formula & symmetry & theory & remark & energy of mixing from In2O3 and Al2O3 in the C2/m structure [meV/atom] \\
\hline
AlInO3 & C2/m, no. 12 & SevenNet-l3i5 (machine-learned potential) & doubtful: the cell and its end members may not have kept one structure & -13.00 \\